First-principles data

Compound; Symmetry; Functional; Result
In2Al6N; Fm-3m, No. 225; PET-OMat-S (machine-learned potential); volume per atom 17.4 Å³/atom
NiScO3; R3c, No. 161; PBEsol+DMFT; calculated energy gap 0.00 eV